Relaxed structures from a DFT study of these cases:
- Al on In's site with added F near the interface of amorphous HfO2 on amorphous In2O3
- Al on In's site near the interface of amorphous HfO2 on amorphous In2O3

They can include metastable forms and reference structures, such as a clean host or a free molecule. Learned potentials proposed many of the starting structures, and made any amorphous part.

A periodic cell (AlFHf40In51O158, charge -1), relaxed in r2SCAN:
251
Lattice="11 0 0 0 11 0 0 0 26.2338" pbc="T T T"
O 10.9 9.5 0.033
O 9.52 7.146 0.244
Hf 7.725 8.161 0.195
O 5.853 9.493 0.243
Hf 5.572 5.511 0.308
O 10.99 4.598 0.44
O 3.89 6.491 0.528
In 9.839 0.247 0.603
O 1.082 0.837 0.579
In 1.805 5.73 0.603
O 7.738 0.89 0.733
O 2.723 3.707 0.999
O 2.815 9.681 1.121
In 5.737 0.369 1.378
In 0.777 2.923 1.428
In 4.359 8.318 1.434
O 3.786 1.294 1.59
O 6.519 7.226 1.652
O 8.695 9.363 1.65
O 9.925 1.988 1.866
In 10.735 8.371 1.937
In 7.95 2.872 2.034
O 5.565 4.649 2.095
O 1.504 7.274 2.115
In 2.14 0.153 2.455
O 6.105 2.053 2.613
In 4.187 3.099 2.692
O 1.036 4.781 2.91
O 8.235 4.705 3.091
O 0.23 10.195 3.151
O 5.67 10.158 3.178
O 1.393 1.96 3.297
In 7.528 9.157 3.32
O 4.276 7.491 3.4
In 6.474 5.959 3.459
In 10.157 5.334 3.607
O 9.928 7.435 3.684
In 2.366 6.457 3.82
In 10.303 1.369 3.884
O 8.27 1.945 4.042
O 3.498 4.533 4.193
In 6.374 0.933 4.514
O 7.12 7.594 4.528
O 2.757 10.542 4.454
O 4.365 2.025 4.607
O 10.415 3.397 4.679
In 1.555 3.62 4.683
In 4.294 9.028 4.861
O 7.954 10.397 4.927
In 0.902 9.661 5.177
O 2.288 8.042 5.324
O 6.427 5.025 5.414
In 8.343 3.573 5.457
O 1.259 5.591 5.601
In 8.951 7.514 5.625
O 10.703 0.473 5.704
O 9.28 5.489 5.713
In 4.816 3.726 5.804
In 3.246 0.893 6.061
O 6.713 2.404 6.136
O 5.184 10.705 6.072
O 1.834 2.557 6.442
O 10.395 8.839 6.477
O 4.681 7.899 6.643
In 9.021 10.51 6.679
In 2.642 6.684 7.025
In 10.763 4.955 7.118
In 6.058 6.304 7.162
O 7.643 7.87 7.218
O 4.205 5.174 7.269
O 4.239 2.319 7.417
O 9.646 3.08 7.38
O 1.922 10.835 7.391
In 0.339 1.537 7.529
In 6.04 1.303 7.73
In 5.83 9.266 7.856
O 7.449 10.736 8.078
O 1.592 4.987 8.18
O 10.184 0.002 8.412
In 2.96 3.532 8.531
O 10.107 6.457 8.462
O 7.294 5.108 8.588
O 1.699 7.603 8.6
In 0.272 9.078 8.616
O 4.744 10.865 8.825
O 5.989 7.58 9.118
In 8.252 7.129 9.165
O 1.55 2.031 9.325
In 8.704 3.439 9.307
In 2.702 0.2 9.406
O 6.571 2.356 9.466
In 0.742 5.981 9.848
O 9.52 8.831 9.834
O 10.55 4.163 9.908
In 5.994 4.405 10.13
In 8.684 10.741 10.098
O 4.005 4.005 10.244
O 1.457 9.832 10.241
O 9.159 1.738 10.548
In 5.649 0.747 10.628
O 6.673 9.942 10.806
In 0.412 2.713 11.121
O 3.683 0.79 11.189
O 7.812 4.164 11.224
O 3.624 7.365 11.18
In 5.701 7.923 11.191
O 7.873 7.253 11.252
O 1.637 4.888 11.548
O 0.412 7.269 11.502
O 5.724 5.806 11.694
In 2.064 8.558 11.719
F 10.988 0.393 11.887
In 3.646 5.383 11.979
In 9.586 8.233 12.003
O 6.473 1.28 12.441
In 8.242 2.486 12.388
O 8.801 10.227 12.356
In 7.67 5.689 12.723
In 3.509 2.017 12.813
O 1.49 2.173 12.819
O 10.195 3.55 12.79
In 0.208 5.472 13.044
O 4.493 3.739 13.123
O 5.691 8.678 13.216
In 6.895 10.344 13.179
O 9.466 6.583 13.409
Al 10.204 10.896 13.358
O 2.955 9.006 13.515
O 10.74 9.173 13.581
O 9.227 1.386 13.918
O 7.236 3.495 14.122
O 3.951 6.084 14.187
Hf 0.173 2.565 14.448
O 3.791 0.893 14.517
O 1.265 4.222 14.48
O 6.716 6.024 14.525
O 0.39 0.482 14.655
O 0.882 6.7 14.687
In 2.172 10.487 14.686
Hf 5.404 4.351 14.82
Hf 4.411 8.079 14.762
O 6.899 0.278 15.134
O 8.421 8.653 15.163
Hf 10.481 8.046 15.276
Hf 2.372 5.552 15.544
Hf 7.956 2.196 15.566
O 9.684 3.493 15.641
O 1.18 9.027 15.824
O 3.553 3.873 15.912
O 5.928 8.319 16.004
O 3.75 9.795 16.076
Hf 4.905 0.608 16.204
O 5.884 2.595 16.191
O 9.388 6.443 16.348
Hf 7.274 6.945 16.306
O 3.271 7.212 16.383
O 9.145 0.821 16.538
O 0.991 2.193 16.474
Hf 8.061 10.063 16.562
O 5.753 5.389 16.657
O 10.08 9.53 17.016
Hf 9.409 4.657 17.258
O 7.991 3.19 17.448
O 1.663 5.025 17.378
Hf 2.304 8.626 17.401
Hf 0.028 0.719 17.463
O 6.216 10.69 17.48
O 3.642 1.171 17.628
Hf 2.543 3.115 17.597
O 7.851 8.373 17.848
Hf 6.229 4.018 17.955
O 0.671 7.528 18.119
O 1.465 10.428 18.065
O 7.672 5.615 18.203
O 4.371 3.467 18.52
O 10.59 4.432 18.808
O 8.432 10.443 18.848
Hf 9.957 8.629 18.856
O 10.069 1.57 19.048
O 1.481 1.725 18.96
O 3.231 9.078 19.242
Hf 6.548 9.704 19.163
Hf 1.19 5.845 19.34
Hf 2.917 0.202 19.406
O 5.833 7.874 19.441
O 2.119 3.923 19.641
O 3.137 6.267 19.575
O 9.101 7.156 19.907
O 4.973 10.819 19.907
O 6.132 4.487 20.04
Hf 0.244 2.953 20.142
Hf 7.169 6.406 20.131
O 10.462 9.921 20.297
Hf 8.921 0.625 20.455
Hf 4.069 3.724 20.49
Hf 4.025 7.654 20.529
O 7.203 1.831 20.617
O 0.514 7.464 20.639
O 3.643 1.758 20.81
O 7.165 10.28 21.093
O 0.28 4.948 21.191
O 1.918 10.779 21.237
O 9.585 2.509 21.345
O 8.399 5.172 21.316
Hf 5.612 0.828 21.542
O 5.495 6.604 21.508
Hf 0.855 9.118 21.749
Hf 7.437 3.521 21.841
Hf 9.899 6.555 21.836
O 1.084 2.501 22.021
O 3.184 4.746 21.988
O 7.807 7.647 21.968
O 5.366 2.903 22.142
O 2.794 8.073 22.066
O 9.322 0.149 22.4
O 10.024 8.543 22.654
O 4.262 10.949 22.735
Hf 2.472 1.089 22.837
Hf 8.051 9.575 22.889
Hf 1.315 4.478 23.027
O 0.647 6.487 23.225
Hf 10.239 1.82 23.287
O 6.478 4.779 23.254
Hf 6.516 6.803 23.339
O 6.79 0.337 23.543
O 8.213 2.78 23.505
Hf 4.445 4.419 23.607
O 6.18 8.836 23.652
O 0.815 0.623 23.838
O 3.006 2.839 23.829
O 1.171 9.056 23.836
O 9.193 6.308 23.886
O 10.747 3.694 24.02
O 4.582 6.452 23.972
Hf 2.646 7.323 24.025
O 2.504 5.247 24.514
Hf 5.049 10.32 24.535
Hf 10.487 7.887 24.688
O 8.613 9.055 24.811
O 3.15 0.442 24.874
O 3.545 8.929 24.917
O 9.373 1.157 25.025
Hf 7.442 1.793 25.1
In 9.407 4.802 25.352
O 6.893 6.586 25.414
O 4.976 3.906 25.512
O 5.491 1.157 25.583
O 1.293 7.388 25.622
Hf 1.808 10.095 25.573
In 3.553 2.261 25.88
O 7.848 3.627 26.192

A periodic cell (AlFHf40In51O158, charge -1), relaxed in r2SCAN:
251
Lattice="11 0 0 0 11 0 0 0 26.2338" pbc="T T T"
O 10.891 9.486 0.018
Hf 7.717 8.141 0.21
O 5.838 9.479 0.233
Hf 5.533 5.518 0.31
O 9.515 7.142 0.258
O 10.973 4.572 0.424
O 3.852 6.492 0.53
In 9.828 0.228 0.611
O 1.065 0.831 0.556
In 1.776 5.714 0.648
O 7.735 0.85 0.714
O 2.711 3.692 0.98
O 2.8 9.688 1.104
In 5.733 0.359 1.37
In 0.76 2.896 1.393
In 4.335 8.32 1.442
O 3.781 1.285 1.575
O 6.473 7.22 1.637
O 8.677 9.344 1.652
O 9.901 1.973 1.869
In 10.725 8.366 1.925
In 7.946 2.89 2.034
O 5.56 4.643 2.085
O 1.511 7.302 2.112
In 2.127 0.154 2.445
O 6.117 2.042 2.591
In 4.192 3.084 2.675
O 1.038 4.807 2.876
O 8.253 4.773 2.966
O 0.203 10.204 3.108
O 5.642 10.162 3.165
O 1.373 1.967 3.26
In 7.5 9.189 3.321
In 6.496 5.95 3.444
O 4.258 7.502 3.407
In 10.148 5.344 3.586
O 9.978 7.455 3.706
In 2.362 6.469 3.817
In 10.285 1.402 3.897
O 8.253 2.016 4.067
O 3.504 4.522 4.163
In 6.363 0.948 4.536
O 7.129 7.599 4.501
O 2.705 10.548 4.453
O 4.378 2.003 4.58
In 1.565 3.621 4.638
O 10.418 3.432 4.669
In 4.258 9.031 4.869
O 7.954 10.439 4.906
In 0.839 9.643 5.118
O 2.263 8.058 5.324
O 6.458 5.01 5.403
In 8.357 3.576 5.538
O 1.294 5.593 5.575
In 8.945 7.54 5.612
O 10.707 0.487 5.698
O 9.283 5.515 5.687
In 4.828 3.712 5.768
In 3.221 0.871 6.063
O 5.134 10.666 6.055
O 6.72 2.391 6.187
O 1.814 2.517 6.359
O 10.367 8.872 6.485
O 4.662 7.882 6.654
In 9.011 10.567 6.683
In 2.66 6.697 7.023
In 10.807 4.988 7.054
O 4.219 5.172 7.217
In 6.061 6.303 7.175
O 7.631 7.865 7.2
O 4.205 2.312 7.337
O 9.677 3.148 7.398
O 1.905 10.825 7.487
In 0.388 1.601 7.562
In 6.02 1.366 7.828
In 5.816 9.303 7.832
O 7.424 10.773 8.041
O 1.613 4.972 8.156
O 10.198 0.1 8.388
In 3.095 3.599 8.545
O 10.02 6.262 8.545
O 7.28 5.134 8.629
O 1.616 7.587 8.554
In 0.403 9.239 8.579
O 4.766 10.86 8.877
O 6.004 7.633 9.131
In 8.262 7.217 9.158
O 1.717 2.106 9.317
In 8.785 3.664 9.338
In 2.763 0.237 9.492
O 5.971 2.51 9.538
In 0.762 5.949 9.829
O 9.604 8.89 9.764
O 10.655 4.082 10
In 8.899 10.868 10.139
O 3.963 4.443 10.181
In 6 4.505 10.232
O 8.402 1.836 10.346
O 1.496 9.858 10.314
In 5.725 0.797 10.713
O 6.699 9.971 10.913
F 10.724 0.886 11.114
In 0.679 2.771 11.196
In 5.672 8.026 11.189
O 3.728 0.836 11.271
O 7.858 4.305 11.309
O 7.939 7.337 11.251
O 3.581 7.475 11.264
O 0.434 7.176 11.506
O 1.658 4.812 11.634
O 5.742 5.933 11.79
In 9.688 8.31 11.906
In 1.976 8.61 11.869
In 3.642 5.493 12.024
O 8.963 10.307 12.301
In 8.251 2.526 12.381
O 6.483 1.295 12.576
O 10.231 3.522 12.811
In 7.667 5.863 12.771
In 3.532 2.008 12.919
O 1.47 1.877 12.959
O 4.495 3.762 13.118
In 0.166 5.457 13.053
In 6.998 10.342 13.167
O 5.782 8.667 13.251
O 0.075 9.227 13.398
O 9.497 6.777 13.478
O 3.058 9.052 13.584
Al 9.961 10.681 13.801
O 9.223 1.393 13.96
O 7.223 3.498 14.158
O 3.99 6.107 14.209
Hf 0.159 2.522 14.479
O 1.278 4.183 14.461
O 3.722 0.892 14.622
O 6.754 6.006 14.633
O 0.889 6.666 14.679
In 2.123 10.489 14.701
Hf 5.411 4.342 14.829
Hf 4.485 8.13 14.778
O 8.884 9.474 14.761
O 0.26 0.394 14.957
O 6.861 0.321 15.179
Hf 10.521 8.054 15.191
Hf 2.402 5.527 15.532
Hf 7.928 2.201 15.58
O 9.694 3.523 15.644
O 1.208 8.944 15.794
O 3.563 3.854 15.896
O 6.195 8.428 15.874
O 3.809 9.752 16.116
Hf 4.918 0.585 16.235
O 5.885 2.608 16.244
O 9.257 6.531 16.285
O 3.346 7.192 16.391
O 1.003 2.23 16.483
Hf 7.158 6.831 16.485
O 9.089 0.843 16.618
Hf 8.06 10.09 16.566
O 5.679 5.369 16.738
O 10.082 9.486 17.017
Hf 9.411 4.692 17.226
Hf 0.045 0.695 17.4
O 8.018 3.231 17.446
O 1.696 5.024 17.368
Hf 2.323 8.577 17.398
O 6.229 10.689 17.527
Hf 2.551 3.097 17.606
O 3.663 1.161 17.663
O 7.878 8.358 17.789
Hf 6.232 3.98 18.002
O 1.498 10.412 17.986
O 0.675 7.488 18.103
O 7.657 5.597 18.253
O 4.376 3.444 18.537
O 10.592 4.42 18.764
O 1.485 1.694 18.948
Hf 9.971 8.604 18.858
O 8.444 10.39 18.853
O 10.082 1.531 19.034
O 3.204 9.05 19.237
Hf 6.558 9.659 19.173
Hf 1.197 5.821 19.336
Hf 2.915 0.169 19.396
O 5.833 7.814 19.377
O 2.12 3.896 19.629
O 3.133 6.263 19.571
O 9.061 7.166 19.914
O 4.968 10.737 19.935
Hf 0.236 2.924 20.117
O 6.123 4.452 20.082
Hf 7.151 6.38 20.2
O 10.483 9.905 20.29
Hf 8.94 0.592 20.439
Hf 4.069 3.666 20.506
Hf 4.02 7.647 20.525
O 7.202 1.789 20.599
O 0.492 7.445 20.616
O 3.646 1.709 20.806
O 7.176 10.232 21.091
O 0.281 4.922 21.165
O 1.919 10.744 21.23
O 9.585 2.48 21.332
O 8.422 5.125 21.304
O 5.487 6.632 21.52
Hf 5.627 0.775 21.557
Hf 0.854 9.088 21.75
Hf 7.442 3.478 21.832
Hf 9.899 6.527 21.832
O 1.087 2.471 21.994
O 3.198 4.723 21.971
O 7.805 7.594 21.989
O 2.781 8.039 22.061
O 5.37 2.847 22.153
O 9.323 0.121 22.391
O 10.017 8.517 22.649
O 4.255 10.913 22.733
Hf 2.477 1.063 22.822
Hf 8.053 9.549 22.891
Hf 1.318 4.45 23.006
O 6.469 4.767 23.212
O 0.646 6.459 23.197
Hf 10.241 1.788 23.277
Hf 6.509 6.787 23.376
O 6.785 0.309 23.521
O 8.217 2.756 23.499
Hf 4.442 4.395 23.606
O 6.171 8.817 23.647
O 0.82 0.59 23.822
O 3.003 2.817 23.81
O 1.159 9.021 23.839
O 9.198 6.278 23.89
O 10.754 3.663 24.001
O 4.583 6.428 23.997
Hf 2.631 7.293 24.033
O 2.507 5.218 24.484
Hf 5.039 10.294 24.54
Hf 10.475 7.86 24.693
O 8.595 9.02 24.81
O 3.148 0.432 24.865
O 3.526 8.912 24.911
O 9.38 1.125 25.013
Hf 7.445 1.764 25.098
In 9.401 4.755 25.33
O 6.9 6.548 25.425
O 4.976 3.895 25.509
O 5.489 1.14 25.567
O 1.267 7.329 25.614
Hf 1.793 10.097 25.555
In 3.551 2.251 25.869
O 7.857 3.578 26.17

A periodic cell (AlFHf40In51O158, charge -1), relaxed in r2SCAN:
251
Lattice="11 0 0 0 11 0 0 0 26.2338" pbc="T T T"
O 10.909 9.516 0.032
Hf 7.728 8.174 0.194
O 5.849 9.514 0.244
Hf 5.532 5.548 0.284
O 9.522 7.175 0.261
O 10.969 4.609 0.447
O 3.854 6.523 0.54
In 9.836 0.254 0.598
O 1.09 0.865 0.561
O 7.742 0.894 0.723
In 1.778 5.75 0.66
O 2.719 3.727 0.993
O 2.816 9.717 1.109
In 5.742 0.394 1.371
In 0.778 2.928 1.397
In 4.35 8.349 1.435
O 3.796 1.324 1.586
O 8.696 9.389 1.649
O 6.501 7.271 1.655
O 9.925 2.003 1.85
In 10.733 8.408 1.936
In 7.957 2.903 2.018
O 5.567 4.688 2.074
O 1.51 7.338 2.133
In 2.147 0.189 2.44
O 6.117 2.086 2.597
In 4.197 3.137 2.676
O 1.053 4.846 2.893
O 8.241 4.742 3.072
O 0.233 10.244 3.142
O 5.675 10.201 3.188
O 1.402 2.004 3.281
In 7.524 9.185 3.314
In 6.482 5.991 3.443
O 4.279 7.535 3.408
In 10.161 5.373 3.587
O 9.93 7.47 3.682
In 2.375 6.512 3.832
In 10.313 1.411 3.866
O 8.281 1.992 4.036
O 3.514 4.569 4.183
O 2.777 10.592 4.437
In 6.394 0.976 4.508
O 7.13 7.623 4.527
O 4.399 2.067 4.598
O 10.427 3.443 4.652
In 1.563 3.674 4.664
In 4.31 9.076 4.862
O 7.963 10.436 4.914
In 0.92 9.72 5.158
O 2.303 8.103 5.335
O 6.451 5.06 5.408
In 8.364 3.615 5.454
O 1.283 5.64 5.604
In 8.965 7.553 5.623
O 10.72 0.533 5.69
O 9.301 5.527 5.716
In 4.839 3.767 5.792
In 3.269 0.953 6.037
O 6.743 2.437 6.146
O 5.199 10.745 6.087
O 1.866 2.633 6.43
O 10.409 8.9 6.448
O 4.7 7.936 6.645
In 9.034 10.569 6.656
In 2.67 6.738 7.021
In 10.778 5.029 7.14
In 6.086 6.345 7.16
O 7.657 7.911 7.214
O 4.226 5.216 7.255
O 4.268 2.361 7.42
O 9.68 3.135 7.388
O 1.953 10.927 7.364
In 0.366 1.596 7.508
In 6.063 1.342 7.745
In 5.846 9.31 7.853
O 7.478 10.773 8.082
O 1.604 5.063 8.197
O 10.201 0.053 8.38
O 10.161 6.615 8.411
In 2.986 3.61 8.495
O 7.32 5.16 8.596
O 1.758 7.676 8.603
In 0.268 9.099 8.567
O 4.787 10.916 8.865
O 6.02 7.641 9.13
In 8.281 7.189 9.171
O 1.557 2.139 9.306
In 8.716 3.465 9.31
In 2.728 0.307 9.374
O 6.652 2.373 9.481
In 0.776 6.116 9.846
O 9.551 8.871 9.833
O 10.496 4.361 9.883
In 6.021 4.435 10.136
O 1.474 9.914 10.127
In 8.739 10.802 10.062
O 4.026 4.078 10.214
O 9.365 1.791 10.571
In 5.667 0.791 10.681
O 6.738 9.988 10.853
In 0.426 2.941 11.064
O 3.687 0.881 11.188
O 7.824 4.175 11.23
O 3.638 7.409 11.168
In 5.723 7.95 11.206
O 7.899 7.297 11.268
O 1.633 4.909 11.52
O 0.476 7.363 11.558
O 5.741 5.83 11.704
In 2.119 8.709 11.655
In 3.661 5.415 11.978
In 9.618 8.263 12.039
O 9.037 10.366 12.24
O 6.624 1.284 12.425
In 8.339 2.517 12.395
F 0.824 10.552 12.548
O 1.272 2.021 12.726
In 7.679 5.708 12.735
In 3.318 2.048 12.841
O 10.196 3.635 12.817
O 4.451 3.694 13.099
In 0.23 5.514 13.06
In 7.048 10.34 13.109
O 5.777 8.7 13.239
O 9.465 6.569 13.401
O 2.994 8.926 13.512
Al 10.329 10.837 13.516
O 9.35 1.373 13.893
O 10.384 9.105 13.875
O 7.25 3.447 14.13
O 3.949 6.046 14.163
O 1.379 4.155 14.367
O 3.711 0.887 14.498
Hf 0.171 2.584 14.486
O 6.684 5.985 14.533
In 2.153 10.408 14.641
Hf 4.449 8.03 14.744
Hf 5.409 4.284 14.806
O 0.835 6.6 14.783
O 0.399 0.481 14.924
O 6.947 0.202 15.096
O 8.32 8.466 15.313
Hf 10.435 7.934 15.445
Hf 2.395 5.508 15.547
Hf 7.945 2.129 15.563
O 9.664 3.454 15.645
O 1.183 8.959 15.813
O 3.567 3.826 15.916
O 3.75 9.755 16.045
O 5.864 8.233 16.097
Hf 4.875 0.557 16.171
O 5.881 2.516 16.159
Hf 7.247 6.894 16.349
O 9.358 6.331 16.413
O 3.279 7.171 16.36
O 9.134 0.752 16.524
O 0.966 2.298 16.513
Hf 8.039 9.997 16.59
O 5.745 5.288 16.657
O 10.057 9.452 17.036
Hf 9.38 4.566 17.302
Hf 0.059 0.695 17.364
O 1.697 5.009 17.387
Hf 2.317 8.592 17.377
O 7.968 3.092 17.456
O 6.197 10.649 17.459
O 3.636 1.122 17.595
Hf 2.556 3.095 17.611
O 7.826 8.312 17.931
Hf 6.223 3.948 17.973
O 1.464 10.401 18.031
O 0.658 7.494 18.095
O 7.653 5.532 18.24
O 4.385 3.384 18.546
O 10.607 4.393 18.812
O 8.407 10.423 18.835
Hf 9.96 8.589 18.893
O 10.099 1.521 19.007
O 1.514 1.695 18.953
O 3.214 9.048 19.247
Hf 6.526 9.677 19.165
Hf 1.188 5.821 19.335
Hf 2.909 0.169 19.398
O 5.805 7.851 19.471
O 2.125 3.901 19.647
O 3.132 6.243 19.576
O 9.114 7.092 19.915
O 4.962 10.81 19.895
Hf 0.261 2.908 20.124
O 6.11 4.468 20.059
Hf 7.159 6.388 20.136
O 10.445 9.902 20.313
Hf 8.931 0.608 20.423
Hf 4.068 3.693 20.506
Hf 4.009 7.625 20.545
O 7.201 1.815 20.608
O 0.509 7.463 20.621
O 3.634 1.729 20.831
O 7.152 10.259 21.087
O 0.283 4.934 21.188
O 1.913 10.755 21.233
O 9.598 2.481 21.316
O 8.384 5.155 21.334
Hf 5.614 0.804 21.538
O 5.487 6.585 21.537
Hf 7.423 3.501 21.84
Hf 9.9 6.529 21.839
Hf 0.853 9.099 21.759
O 1.088 2.482 22.016
O 3.191 4.74 21.987
O 7.804 7.637 21.958
O 2.784 8.045 22.087
O 5.364 2.878 22.152
O 9.316 0.139 22.383
O 10.022 8.524 22.656
O 4.265 10.917 22.727
Hf 2.487 1.077 22.824
Hf 8.052 9.564 22.88
Hf 1.319 4.466 23.02
O 0.634 6.47 23.228
Hf 10.247 1.797 23.265
O 6.479 4.759 23.269
Hf 6.535 6.786 23.346
O 6.789 0.324 23.533
O 8.229 2.764 23.488
Hf 4.443 4.415 23.611
O 6.188 8.819 23.665
O 0.826 0.598 23.828
O 3.003 2.834 23.823
O 1.166 9.035 23.847
O 9.172 6.301 23.891
O 10.755 3.671 24.015
O 4.603 6.439 24.026
Hf 2.646 7.309 24.051
O 2.509 5.238 24.501
Hf 5.055 10.313 24.534
Hf 10.481 7.879 24.695
O 8.617 9.059 24.808
O 3.163 0.448 24.862
O 3.54 8.93 24.923
O 9.38 1.139 25.008
Hf 7.45 1.781 25.086
In 9.409 4.773 25.325
O 6.904 6.586 25.429
O 4.967 3.913 25.523
O 5.496 1.163 25.57
O 1.277 7.362 25.63
Hf 1.807 10.115 25.553
In 3.551 2.269 25.873
O 7.864 3.605 26.17

A periodic cell (AlFHf40In51O158, charge -1), relaxed in r2SCAN:
251
Lattice="11 0 0 0 11 0 0 0 26.2338" pbc="T T T"
O 10.905 9.502 0.038
O 9.514 7.149 0.236
Hf 7.726 8.183 0.201
O 5.867 9.512 0.214
Hf 5.509 5.559 0.301
O 10.996 4.605 0.429
In 9.845 0.257 0.597
O 1.086 0.841 0.575
O 3.857 6.559 0.582
O 7.745 0.894 0.725
In 1.781 5.767 0.68
O 2.726 3.729 0.993
O 2.838 9.691 1.121
In 5.745 0.389 1.364
In 0.781 2.93 1.416
In 4.409 8.373 1.532
O 3.791 1.313 1.579
O 8.701 9.372 1.649
O 6.505 7.29 1.682
O 9.926 1.999 1.858
In 7.957 2.897 2.029
In 10.724 8.407 1.971
O 5.563 4.686 2.078
O 1.493 7.323 2.17
In 2.155 0.162 2.459
O 6.111 2.073 2.601
In 4.189 3.133 2.672
O 1.038 4.81 2.887
O 8.236 4.745 3.049
O 5.657 10.131 3.113
O 0.239 10.215 3.162
O 1.395 1.974 3.284
In 7.517 9.143 3.314
In 6.478 5.977 3.465
O 4.297 7.518 3.482
In 10.155 5.347 3.603
O 9.888 7.444 3.687
In 10.305 1.386 3.877
In 2.385 6.496 3.859
O 8.273 1.984 4.04
O 3.499 4.577 4.178
O 2.769 10.537 4.444
In 6.37 0.959 4.499
O 4.338 2.08 4.569
O 7.107 7.61 4.568
O 10.429 3.418 4.67
In 1.573 3.637 4.66
O 7.971 10.428 4.868
In 4.339 9.051 4.969
In 0.931 9.681 5.199
O 6.436 5.035 5.41
O 2.323 8.059 5.392
In 8.344 3.571 5.482
O 1.266 5.603 5.597
O 10.707 0.482 5.691
O 9.279 5.483 5.714
In 8.941 7.506 5.651
In 4.821 3.738 5.791
In 3.247 0.917 6.028
O 5.182 10.815 5.994
O 6.703 2.419 6.143
O 1.823 2.562 6.424
O 10.399 8.833 6.461
In 9.028 10.515 6.628
O 4.736 7.982 6.772
In 10.789 4.914 7.084
In 2.659 6.685 7.057
O 4.207 5.185 7.246
In 6.057 6.298 7.164
O 7.662 7.829 7.29
O 4.236 2.33 7.396
O 9.669 3.046 7.363
O 1.917 10.828 7.357
In 0.351 1.516 7.523
In 6.008 1.265 7.71
O 7.47 10.746 8.004
O 1.608 4.959 8.171
In 5.937 9.182 8.164
O 10.141 6.402 8.439
O 10.2 10.96 8.387
In 2.971 3.508 8.533
O 7.334 4.985 8.572
O 1.713 7.577 8.638
In 0.269 9.034 8.595
O 4.706 10.835 8.784
In 8.284 6.99 9.18
O 5.982 7.307 9.164
O 1.567 2.003 9.328
In 8.711 3.378 9.289
In 2.69 0.159 9.393
O 6.514 2.258 9.507
In 0.753 5.925 9.84
O 9.527 8.755 9.794
O 10.551 4.117 9.908
In 8.694 10.686 10.016
In 6.013 4.351 10.137
O 4.011 4.006 10.24
O 1.434 9.807 10.246
O 6.658 9.729 10.393
O 9.138 1.682 10.503
In 5.675 0.573 10.643
In 0.433 2.698 11.129
O 3.701 0.711 11.191
O 7.822 4.094 11.237
O 3.631 7.334 11.234
In 5.737 7.812 11.217
O 7.908 7.143 11.263
O 0.425 7.194 11.496
O 1.635 4.829 11.554
In 2.046 8.533 11.727
O 5.743 5.72 11.763
F 10.978 0.457 11.877
In 9.608 8.193 11.939
In 3.644 5.336 11.977
O 8.816 10.181 12.237
In 8.216 2.376 12.346
O 6.556 1.019 12.437
In 3.525 1.961 12.788
O 1.512 2.164 12.838
O 10.186 3.526 12.791
In 7.704 5.596 12.774
In 0.199 5.459 13.045
O 4.476 3.692 13.146
O 5.722 8.68 13.169
Al 10.202 10.859 13.319
O 9.467 6.617 13.439
O 10.869 9.16 13.438
In 7.091 10.199 13.427
O 2.979 9.016 13.506
O 9.2 1.339 13.909
O 7.208 3.457 14.07
O 3.965 6.074 14.192
Hf 0.172 2.552 14.429
O 3.77 0.905 14.539
O 1.253 4.226 14.484
O 0.365 0.461 14.644
O 6.754 5.961 14.598
O 0.854 6.705 14.701
Hf 4.407 8.09 14.725
In 2.164 10.492 14.669
Hf 5.373 4.334 14.828
O 8.553 9.129 14.88
O 6.862 0.37 15.206
Hf 10.461 8.107 15.185
Hf 2.361 5.559 15.539
Hf 7.949 2.232 15.556
O 9.684 3.533 15.61
O 1.162 9.024 15.789
O 3.534 3.875 15.912
O 6.012 8.36 15.876
O 3.758 9.793 16.07
Hf 4.89 0.611 16.214
O 5.88 2.644 16.21
O 9.263 6.527 16.292
Hf 7.154 6.869 16.417
O 3.283 7.232 16.355
O 0.984 2.197 16.463
O 9.139 0.878 16.571
Hf 8.074 10.126 16.577
O 5.665 5.402 16.716
O 10.07 9.53 17.007
Hf 9.408 4.712 17.21
O 8.001 3.256 17.42
O 1.661 5.039 17.372
Hf 2.287 8.627 17.38
Hf 0.028 0.736 17.468
O 6.197 10.691 17.501
O 3.636 1.18 17.642
Hf 2.532 3.118 17.598
O 7.835 8.392 17.771
Hf 6.218 4.019 17.981
O 1.47 10.434 18.033
O 0.664 7.526 18.109
O 7.641 5.63 18.225
O 4.361 3.465 18.525
O 10.571 4.452 18.774
O 8.433 10.427 18.85
Hf 9.961 8.633 18.853
O 10.055 1.579 19.049
O 1.462 1.724 18.955
O 3.209 9.073 19.221
Hf 6.544 9.689 19.161
Hf 1.183 5.85 19.338
Hf 2.909 0.193 19.405
O 5.824 7.85 19.398
O 2.106 3.924 19.63
O 3.126 6.278 19.574
O 9.055 7.195 19.9
O 4.96 10.777 19.927
Hf 0.224 2.967 20.133
O 6.111 4.486 20.063
Hf 7.143 6.407 20.178
O 10.471 9.931 20.286
Hf 8.917 0.623 20.453
Hf 4.058 3.703 20.497
Hf 4.013 7.667 20.523
O 7.192 1.825 20.6
O 0.486 7.472 20.625
O 3.637 1.743 20.802
O 7.168 10.269 21.086
O 0.272 4.956 21.174
O 1.916 10.772 21.232
O 9.572 2.515 21.34
O 8.406 5.162 21.301
O 5.482 6.649 21.526
Hf 5.615 0.81 21.553
Hf 7.433 3.512 21.833
Hf 9.883 6.563 21.835
Hf 0.848 9.117 21.754
O 1.079 2.508 22.004
O 3.187 4.748 21.977
O 7.802 7.631 21.978
O 5.361 2.885 22.145
O 2.775 8.062 22.061
O 9.318 0.152 22.392
O 10.014 8.55 22.651
O 4.251 10.947 22.734
Hf 2.468 1.091 22.833
Hf 8.047 9.579 22.89
Hf 1.308 4.485 23.02
O 6.468 4.788 23.226
O 0.625 6.488 23.221
Hf 10.235 1.825 23.28
Hf 6.523 6.806 23.374
O 6.782 0.335 23.521
O 8.206 2.778 23.494
Hf 4.436 4.422 23.605
O 6.179 8.838 23.648
O 0.809 0.624 23.819
O 3.001 2.842 23.823
O 1.162 9.052 23.843
O 9.167 6.316 23.881
O 10.74 3.701 24.009
O 4.593 6.45 24.019
Hf 2.639 7.323 24.036
O 2.508 5.252 24.487
Hf 5.046 10.32 24.539
Hf 10.481 7.892 24.696
O 8.611 9.064 24.811
O 3.144 0.449 24.874
O 3.539 8.937 24.898
O 9.375 1.151 25.011
Hf 7.447 1.801 25.101
In 9.41 4.818 25.355
O 6.888 6.591 25.442
O 4.968 3.929 25.514
O 5.492 1.174 25.566
O 1.288 7.377 25.628
Hf 1.819 10.092 25.585
In 3.55 2.271 25.876
O 7.874 3.61 26.175
